Computed values

monoclinic ordered InGa$_{0.5}$Al$_{0.5}$Se$_3$ in Cm by LDA (remark: doubtful: it includes the strain energy of another functional's geometry) → ΔH$_f$ -0.5 eV per atom
HfCoNiSi2 in C2 by PBE (remark: doubtful: it includes the strain energy of another functional's geometry) → ΔH$_f$ -0.7 eV per atom